Computed values

DFT (PBEsol) predicts that In5Ga2Sb7 (indium gallium antimonide) in I-4m2 (remark: without LO-TO splitting) has a maximum zone-center phonon frequency (no LO-TO splitting) of 204 cm-1.
DFT (PBEsol) gives LiHf2N3 (lithium hafnium nitride) in P-3m1 a static dielectric constant of 32.3.